DFT results

Task: estimate the r²SCAN+rVV10//rev-vdW-DF2 result for the reaction HCOO* → CO2* + H* on Ir(100) (remark: not checked against measurements).
Answer: reaction energy at infinite separation of the adsorbed species -0.09 eV

Q: What does r²SCAN+rVV10 give for an unsupported ultrathin film of rutile-phase TiO₂ (P42/mnm) consisting of 10 cation planes parallel to (001) (2×2 supercell, on each face 2 × (3 O → 2 N) per 84 Å²) (remark: not checked against measurements)?
A: The cation interlayer relaxation Δd_7,8 vs. bulk (counted from the higher-E_vac surface) is -0.6 %, the cation interlayer relaxation Δd_8,9 vs. bulk (counted from the higher-E_vac surface) is 13.2 % and the cation interlayer relaxation Δd_9,10 vs. bulk (counted from the higher-E_vac surface) is -37.3 %.

Q: What does DFT (LDA) give for layered hexagonal ZnS alloyed with Ca (16.7% of the cation sublattice), flat layers imposed (σ = 0, single SQS configuration, Zn₄₀Ca₈S₄₈) (remark: not checked against measurements)?
A: The unit-cell dimension a is 4.032 Å and the unit-cell dimension along the c axis is 5.547 Å.

Q: What does r²SCAN+rVV10 give for tetragonal (P42/nmc) HfO₂ with Se on 3.12% of the anion sites (unstrained Hf₃₂O₆₂Se₂ supercell) (remark: not checked against measurements; the tetragonal cell is distorted, and is tetragonal only on average)?
A: The B_VRH is 170 GPa and the Hill-averaged shear modulus is 55 GPa.

Task: estimate the LDA on r²SCAN+rVV10 geometries result for a free-standing (1̄11) slab of monoclinic (P21/c) ZrO₂ with 6 cation layers (Ga-doped in the first subsurface cation layer, 2 Ga on Zr sites and 1 oxygen vacancy per 44 Å², unpassivated) (remark: the same calculation in r2SCAN+rVV10 missed its lab check).
Answer: segregation energy of Ga from the film's middle, negative if favorable -0.293 eV per Ga

Task: estimate the r²SCAN+rVV10 result for initially bare rutile GeO2(110), after adsorbing 8.4 HCl per nm² (1.07 nm² cell) (remark: from a provisional projection; sensitive to the slab's thickness).
Answer: average ICOHP of the Cl-Ge bonds for added Cl coordinated to 1 Ge -5.81 eV and avg. Cl-Ge bond order from ICOBI, added Cl on 1 Ge 0.72

Task: estimate the optB86b-vdW on r²SCAN geometries result for W migration by the interstitial mechanism in TiC (Fm-3m) (remark: not checked against measurements).
Answer: activation energy for migration in three dimensions 2.03 eV and ΔE (true interstitial − most stable form, on a host atom's site) 1.70 eV

Q: What does HSE06 at r²SCAN's lattice give for an oxygen–arsenic defect pair (O_C–As_C) in diamond (C) (Cs geometry, charge q = +1)?
A: The average O–C bond length over 2 bonds to the defect O is 1.410 Å.

Task: estimate the BEEF-vdW on rev-vdW-DF2 geometries result for an ordered monolayer of the phosphonic acid C12H24F3O3P (R-PO(OH)2 → RPO3H* + ½ H2, R = 12,12,12-trifluorododecyl) on adsorbate-free Cu(100) surface (packing density 4.51 molecules/nm², 2 per supercell) (remark: this kind of calculation missed its lab check; such changes were mostly too negative).
Answer: ΔΦ 0.87 eV

Task: estimate the LAK ΔSCF on r²SCAN geometries result for an Al atom (bonded to 5 O at 1.79 to 2.01 Å and 1 Cl at 2.49 Å; bonded to the added Cl; 3.5 Å into the amorphous Al2O3 from the electrode's outer plane) at interstitial Cl (2.2 Å into the amorphous Al2O3 from the electrode's outer plane) in a stack of Mo(110)/amorphous Al₂O₃/Mo(110) with an excess of 6.2 O atoms nm⁻² (remark: atoms' shifts narrowly missed their lab check; one small model of the interface; the stack has a lower, rebuilt form; includes a wider rearrangement of the stack; the shift's zero is unsure by a few tenths of an eV; the frozen core made Al's shifts 12% off in test molecules).
Answer: Al 2p core-level shift (CLS) referenced to the average binding energy 3 to 5.5 Å from the metal in amorphous Al₂O₃ with the defect absent 0.01 eV

Task: estimate the PBEsol ΔSCF on r²SCAN+rVV10 geometries result for a Cl atom (in Cl2OV; bonded to V; one of 2 alike) of the adsorbed product of the step N-H* + VOCl3 → N-VOCl2* + HCl on β-Si3N4(0001) with 6.0 NH2 and 6.0 NH per nm² (coverage 0.67 per nm²) (remark: its lab check passed, but had no case like this; the product may have lower forms; less sure, as electrons probably drifted into a level that the hole pulls down).
Answer: Cl 2p3/2 binding energy (referenced to the vacuum level of the adsorbate-free surface, calibrated to one measured line) 203.21 eV

Task: estimate the DFT-r2SCAN result for an In atom (bonded to 6 O; 3.40 Å from the defect) at an O vacancy holding one H (charge -1; as H on metal; the missing O was bonded to 2 In and 2 Ga; nearest metals Ga at 1.6 Å, Ga at 1.7 Å, In at 2.5 Å, In at 2.9 Å and In at 3.5 Å) in amorphous In-Ga-Zn-O (In:Ga:Zn = 3:2:1) (remark: such values missed their lab check, which had only other elements; a learned potential made the glass; metals trap two of the electrons, and in HSE06 such forms are almost never as stable as charge +1; includes a lasting rearrangement of the glass).
Answer: quadrupole coupling constant C_Q of ¹¹⁵In -142 MHz and quadrupolar asymmetry 0.54

Q: What does rev-vdW-DF2 give for the reaction Rh(C2H4)(Cp)* → Rh(Cp)* + C2H4* on Rh(100) (remark: this method puts whole depositions too far uphill; a bond is so stretched that an adsorbate may be little more than its pieces; a pose with a barely broken bond is lower)?
A: The reaction energy at infinite separation of the adsorbed species is 0.23 eV.

Task: estimate the r²SCAN on r²SCAN+rVV10 geometries result for the reaction Al-O + HBr → Al-Br + H-O of one molecule with one Al-O bond in amorphous phase of Al₃O₃N (minimum from a search over such bonds) (remark: the same calculation in r2SCAN+rVV10 missed its lab check on reaction energies; a learned potential made the glass; the search is unsure in glasses with a metal).
Answer: ΔE_rxn (vs. free molecule + empty glass, negative = favourable) 1.17 eV

Task: estimate the r²SCAN+rVV10 result for ZnO in the NaCl (B1) structure containing 4.17% sodium and 4.17% gallium on the metal sites (σ = 0, single SQS configuration, Zn₄₄Na₂Ga₂O₄₈).
Answer: mean Bader charge on Zn atoms 1.33 e, mean Bader charge on Ga atoms 1.96 e, mean Bader charge on Na atoms 0.85 e and mean Bader charge on O atoms -1.34 e

Q: What does RPBE//rev-vdW-DF2 give for an adlayer of atomic H on Al-terminated Ni2Al3(10-11) (1.21 nm² cell) (remark: not checked against measurements; the surface itself rearranges)?
A: The average formation energy per adsorbed species at 14.9 per square nanometre, relative to H₂ in the gas phase is 0.00 eV, the average formation energy per adsorbed species at 16.5 per square nanometre, relative to H₂ in the gas phase is 0.02 eV and the average formation energy per adsorbed species at 20.7 per square nanometre, relative to H₂ in the gas phase is 0.07 eV.

Q: What does PBEsol (partly with r²SCAN force constants) + T-matrix give for interstitial arsenic in wurtzite BeO (P6₃mc, No. 186) (in the q = +3 charge state) (remark: not checked against measurements; the defect's scattering is probably a little low; a charged defect's resonance can depend on the cell's size)?
A: The lowest resonant phonon-scattering frequency, sharp or broad, from the scattering phase shifts is 4.0 THz.

Task: estimate the r²SCAN-D4//ωB97X-D3(BJ) result for the gas-phase dissociative electron attachment e⁻ + LaCl2(OEt) → LaCl(OEt)⁻ + Cl (remark: not checked against measurements).
Answer: thermodynamic threshold energy at 0 K 4.58 eV

Task: estimate the r²SCAN ΔSCF result for a Mo atom (bonded to 1 H at 1.85 Å and 10 Mo at 2.60 to 3.18 Å; bonded to the added H; in the electrode's outer plane) at H on O's site (1.8 Å into the monoclinic HfO2(010) from the electrode's outer plane) in a stack of metal-insulator-metal stack (monoclinic HfO₂(010), Mo(110) electrodes, O excess of 5.6 atoms/nm²) (remark: atoms' shifts narrowly missed their lab check; one small model of the interface).
Answer: Mo 3d core-level shift relative to the same atom in the defect-free structure -0.24 eV

Q: What does r²SCAN on r²SCAN+rVV10 geometries give for a free-standing (101) slab of monoclinic (P21/c) ZrO₂ with 8 cation layers (adsorbate density 3 H₂O/42 Å² on each face) (remark: not checked against measurements; sensitive to the arrangement of H)?
A: The absolute vacuum-level difference between the two surfaces is 0.01 eV.

Task: estimate the rev-vdW-DF2//r²SCAN+rVV10 result for the Si(111) surface, reconstructed (2×2) with adatoms and rest atoms and initially bare, after adsorbing 2.0 HCl per square nanometre (1.53 nm² surface cell) (remark: a rebuilt layer, which a real surface needn't reach; r2SCAN+rVV10 missed its lab check on level shifts).
Answer: vacuum level offset between the modified and unmodified surfaces (modified minus unmodified), referenced to the bulk-like region of the slab 0.26 eV

Q: What does DFT-PBEsol give for a 3-atom molybdenum cluster adsorbed on the hydrogen-passivated 4H-SiC(0001) surface (one H per outermost Si) (lowest-energy configuration found, surface reaction allowed) (remark: the same calculation in r2SCAN+rVV10 missed its lab check; it reacts with the surface, and a lower structure may well be missing)?
A: The average adatom–adatom binding energy per atom of the cluster, isolated-adatom reference (positive = attractive) is 1.68 eV.

Task: estimate the r²SCAN + one-dimensional multiphonon theory with HSE06 coupling result for a vacancy–aluminum defect pair (V_Ga–Al_Ga) in GaN (M_tot = 3 μ_B at q = 0, M_tot = 2 μ_B at q = -1) (remark: the spin is unsure; other routes probably dominate; such values missed their lab check badly, and real capture can be far faster).
Answer: direct nonradiative multiphonon hole capture cross section at T = 300 K, initial charge state -1 2.9e-16 cm²

Q: What does r²SCAN ΔSCF on r²SCAN+rVV10 geometries give for a C atom (bonded to H and 2 C; one of 3 alike) of adsorbed RuCp2 (with a ligand detached from its metal) on clean AlN(101̄0) (adsorbed at an areal density of 1.08/nm²) (remark: not checked against measurements; partly dissociated, with a bond stretched by over 18%)?
A: The core-level C 1s binding-energy shift (relative to C bonded to H, 2 C and Ru in gaseous RuCp2) is -0.45 eV, the initial-state part of the C 1s shift (relative to C bonded to H, 2 C and Ru in gaseous RuCp2) is 0.92 eV and the final-state (screening) part of the C 1s shift (relative to C bonded to H, 2 C and Ru in gaseous RuCp2) is -1.37 eV.